Computed values

Task: estimate the LDA result for Zr2GaN (R-3m) (remark: without LO-TO splitting).
Answer: highest-frequency Γ mode without LO–TO splitting 539 1/cm

Q: What does HSE06 give for cubic Ga1 Ir2 Sc1 (No. 225) (ε_biax = +1% in the (110) plane) (remark: without LO-TO splitting)?
A: The highest-frequency Γ mode without LO–TO splitting is 299 1/cm.

Q: What does PET-OMat-S (machine-learned potential) give for Na2HgTe (Fm-3m) (remark: without LO-TO splitting)?
A: The highest-frequency Γ mode without LO–TO splitting is 132 1/cm.

Task: estimate the HSE06 result for trigonal Au1 Ga3 Sc2 (No. 156) (remark: without LO-TO splitting).
Answer: highest-frequency Γ mode without LO–TO splitting 255 1/cm